At the GGA-PBEsol level, ScInGe2O7 (C2) (remark: doubtful) shows an average bond length from Ge to its 4 closest atoms of 1.760 Å.
According to r2SCAN meta-GGA, SnSi2GeO8 (No. 1) has an average bond length from Ge to its 4 closest atoms of 1.743 Å.
At the GGA-PBEsol level, GeSi2N4 (No. 6) shows an average bond length from Ge to its 4 closest atoms of 1.813 Å.
According to GGA-PBEsol, GeCSi6 (Pm) has an average bond length from Ge to its 4 closest atoms of 2.381 Å and an average bond length from C to its 4 closest atoms of 2.025 Å.
At the GGA-PBE level, Si7Ge (No. 8) shows an average bond length from Ge to its 4 closest atoms of 2.412 Å and an average bond length from Si to its 4 closest atoms of 2.381 Å.
At the GGA-PBEsol level, GeSi5 (No. 6) shows an average bond length from Ge to its 4 closest atoms of 2.389 Å.
At the r2SCAN meta-GGA level, In4HfGeSi2O14 (Cm) shows an average bond length from Ge to its 4 closest atoms of 1.764 Å and an average bond length from Hf to its 4 closest atoms of 1.941 Å.
At the GGA-PBEsol level, SnSi5Ge3C3 (No. 8) shows an average bond length from Ge to its 4 closest atoms of 2.374 Å and an average bond length from C to its 4 closest atoms of 2.032 Å.